Calculated properties

## NaCuHgHfSSe₃ (P1)
HSE06 results
electron effective mass: 0.52 mₑ

## ordered Mg₁.₇₅Zn₀.₂₅Ge (P4̄3m)
HSE06 results
calculated electronic band gap: 0.00 eV

## BaB2PbO6 (R-3)
PBEsol results
remark: without LO-TO splitting
maximum zone-center phonon frequency (no LO-TO splitting): 1199 cm⁻¹

## Cd₂Zn₄S₃Se₃ (P3m1), (101̄0)-plane biaxial strain: -0.5%
DD-RSH-CAM results
calculated smallest valence-to-conduction band gap at the same k-point: 2.228 eV

## SrOsRuO₆ (P312)
revTPSS results
remark: doubtful: so small a gap may close between the k-points
calculated electronic band gap: 0.06 eV

## LiZrCu4 (F-43m)
RPA@r2SCAN results
enthalpy of formation: -0.07 eV atom⁻¹

## Cs2K2Cd2Te3Se (C2)
DD-RSH-CAM results
calculated electronic band gap: 1.95 eV

## Ag₄In (I4/m)
PBEsol results
C33: 121.0 GPa
C44: 45.82 GPa
Voigt-Reuss-Hill Poisson ratio ν_VRH: 0.400
longitudinal wave speed cL in a polycrystal: 3.645 km s⁻¹
vt (polycrystal): 1.486 km s⁻¹
ΘD (elastic): 192.8 K

## SrCuH3 (Cmc21)
PBEsol results
electron effective mass: 0.61 mₑ

## ordered Cs₀.₅RbNa₁.₅Bi (R3̄m)
HSE06 results
remark: without LO-TO splitting
maximum zone-center phonon frequency (no LO-TO splitting): 234 cm⁻¹

## LiIrTe₂ (P3̄m1)
r2SCAN results
atomic volume: 22.0 Å³ per atom

## FeNi2Se4 (C2/m)
SevenNet-0 (machine-learned potential) results
frequency of the lowest Γ-point optical mode (negative values denote imaginary frequencies): 57.98 cm⁻¹

## Na₂YBiO₄ (P2/m)
OFR2 results
enthalpy of formation: -2.12 eV atom⁻¹

## PF3 (Ama2), at 0.5 GPa
SCAN+rVV10 results
remark: doubtful: the pseudopotential, basis or grid may have caused an error
atomic volume: 15.1 Å³ per atom

## Pt2Ga2Al (P-3m1)
HSE06 results
calculated electronic band gap: 0.00 eV

## BaPdLi₂ (R3̄m)
HSE06 results
enthalpy of formation: -0.28 eV atom⁻¹

## BeHgZn₂S₄ (R3m), -0.75% strain applied along the [11̄00] axis
PBEsol results
remark: doubtful
average electronic part of the relative permittivity: 6.832
orientationally averaged refractive index in the long-wavelength limit: 2.614

## PtTe (R3m)
rSCAN results
remark: doubtful: it includes the strain energy of another functional's geometry
enthalpy of formation: -0.28 eV atom⁻¹

## Al3InSe4 (Pm-3m)
HSE06 results
remark: doubtful
D(E) averaged from about 0.2 eV below to about 0.2 eV above EF: 0.350 states/eV per atom

## WMoRuCu (Pmm2)
HSE06 results
compression modulus: 279 GPa

## MgYAu₂Hg₂ (P3̄m1), using the MgYAu₂Zn₂ cell parameters
PBEsol results
remark: without LO-TO splitting
maximum zone-center phonon frequency (no LO-TO splitting): 254 cm⁻¹

## Ba₂SrPbS₄ (P2/m)
PBEsol results
low-frequency dielectric constant: 21.9

## ordered Mg₀.₂₅Cd₀.₇₅S (R3m), (101̄0)-plane biaxial strain: -3%
HSE06 results
frequency of the lowest Γ-point optical mode (negative values denote imaginary frequencies): 32.64 cm⁻¹

## Zr₆RuIn₂ (P6̄2m)
r2SCAN results
frequency of the lowest Γ-point optical mode (negative values denote imaginary frequencies): 72.78 cm⁻¹